Simulation summary

formula  space group  case  method  remark  E<sub>f</sub> [eV]
Na<sub>2</sub>Cu<sub>4</sub>S<sub>3</sub>  C2/m, No. 12  neutral point defect v<sub>S</sub> (site 3 of 3), 36-atom host supercell, chemical potentials taken from the elemental phases  DFT (PBEsol)  doubtful: it relaxed to a cell whose proportions differ from the given one's by over 8%  2.62
Ta<sub>4</sub>NbC<sub>5</sub>  R-3m, No. 166  neutral point defect v<sub>Nb</sub>, 40-atom host supercell, chemical potentials taken from the elemental phases  DFT (PBEsol)  -  4.81
TaS<sub>2</sub>  -  neutral point defect v<sub>S</sub> in a sheet, in-plane biaxial strain ε = +4%, 36-atom cell, S-rich limit  DFT (PBE)  -  1.10
InGaAsSb  R3m, No. 160  neutral point defect Sb<sub>i</sub>, 52-atom host supercell, chemical potentials taken from the elemental phases  r2SCAN meta-GGA  doubtful: it includes the strain energy of another functional's geometry  3.11
Cr3Si-type Mo<sub>3</sub>Si  -  neutral point defect v<sub>Si</sub>, Si-rich case, periodic cell with 32 atoms  DFT-LDA  -  3.70
Co<sub>2</sub>Al<sub>5</sub>  P6<sub>3</sub>/mmc, No. 194  neutral point defect Al<sub>Co</sub> (6-fold site), Co-rich case, periodic cell with 28 atoms  r2SCAN meta-GGA  -  4.35
NbMoS4  P-6m2  neutral Nb-on-Mo antisite, 24-atom cell, from the pure elements  PBE+D3(BJ)  -  -0.56
TaNbN<sub>2</sub>  Amm2, No. 38  neutral point defect Nb<sub>Ta</sub>, referenced to the elemental phases, 32 atoms per supercell, biaxial ε<sub>∥</sub> = +3% in (11-20)  DFT (PBE)  -  -0.15
Sb<sub>4</sub>Se<sub>3</sub>Te<sub>3</sub>  P-1, No. 2  neutral point defect Te<sub>Sb</sub> (next to 4 Se and 2 Te), 30-atom host supercell, chemical potentials taken from the elemental phases  DFT (PBEsol)  -  0.92
galena (PbS)  -  neutral point defect O<sub>i</sub>, Pb-rich case, periodic cell with 32 atoms  DFT (PBE)  -  -0.24
stishovite (SiO2)  P42/mnm  neutral O interstitial, under -3.6% of biaxial strain in the (001) plane, 24-atom cell, Si-rich  DFT (PBE)  -  9.96
CaPd<sub>2</sub>Si<sub>2</sub>  I4/mmm, No. 139  neutral point defect v<sub>Pd</sub>, 25-atom host supercell, chemical potentials taken from the elemental phases  PET-MAD-S 1.6 (machine-learned potential)  -  2.13
K<sub>4</sub>ZnP<sub>2</sub>  R-3m, No. 166  neutral point defect v<sub>K</sub> (10-fold site), 28-atom host supercell, chemical potentials taken from the elemental phases  MACE-MPA-0 (machine-learned potential)  -  0.89
MgZnO<sub>2</sub>  P3m1, No. 156  neutral point defect v<sub>Mg</sub> (site 1 of 3), 36-atom host supercell, chemical potentials taken from the elemental phases  DFT (PBEsol)  -  8.73
CoNiSi<sub>4</sub>  P4/mmm, No. 123  neutral point defect Si<sub>Co</sub>, 24-atom host supercell, chemical potentials taken from the elemental phases  PET-OMat-S (machine-learned potential)  -  3.82
WTaS<sub>4</sub>  P-3m1, No. 164  neutral point defect v<sub>Ta</sub>, 48-atom host supercell, chemical potentials taken from the elemental phases  r2SCAN meta-GGA  doubtful: it includes the strain energy of another functional's geometry  5.59
BaSrNb<sub>2</sub>O<sub>6</sub>  P4/mmm, No. 123  neutral point defect v<sub>Nb</sub>, 30-atom host supercell, chemical potentials taken from the elemental phases  r2SCAN meta-GGA  doubtful: it includes the strain energy of another functional's geometry  2.46
GaAl<sub>3</sub>O<sub>6</sub>  R-3, No. 148  neutral point defect v<sub>Al</sub> (site 1 of 2), 40-atom host supercell, chemical potentials taken from the elemental phases  DFT (PBE)  -  12.10
InAlO<sub>3</sub>  R32, No. 155  neutral point defect v<sub>Al</sub>, 40-atom host supercell, chemical potentials taken from the elemental phases  WC  doubtful: it includes the strain energy of another functional's geometry  12.05
PtPdSi<sub>2</sub>  Pmc2<sub>1</sub>, No. 26  neutral point defect v<sub>Pt</sub>, -2% biaxial epitaxial strain on (001) (ordered-phase indexing), 32-atom simulation cell, elemental phases as reference  PET-MAD-S 1.6 (machine-learned potential)  -  1.99
In<sub>2</sub>GaAlO<sub>6</sub>  P-6m2, No. 187  neutral point defect v<sub>O</sub> (next to 1 Al), 30-atom host supercell, chemical potentials taken from the elemental phases  MACE-MPA-0 (machine-learned potential)  -  5.03
Cd<sub>2</sub>Zn<sub>2</sub>S<sub>3</sub>Se  Pmm2, No. 25  neutral point defect v<sub>S</sub> (next to 2 Cd and 2 Zn), 32-atom host supercell, chemical potentials taken from the elemental phases  MACE-MPA-0+D3(BJ) (machine-learned potential)  -  3.32
Zn6S2Se3Te  P3m1  neutral Se-on-S antisite (site 2 of 2), 36-atom cell, from the pure elements  DFT (PBE)  doubtful: it includes the strain energy of another functional's geometry  0.30
Co<sub>3</sub>NiSi<sub>8</sub>  Pm-3m, No. 221  neutral point defect v<sub>Si</sub>, 24-atom host supercell, chemical potentials taken from the elemental phases  LAK  doubtful: it includes the strain energy of another functional's geometry  2.23